compound  symmetry  theory  result
AlAcO3  #221  DFT-r2SCAN  calculated density 8.70 g/cc; signed distance to the hull of all other phases (positive above) -112 meV per atom; E_coh per atom 6.72 eV per atom
RhOF  #59  r2SCAN+D4  volume 11.5 Å^3/atom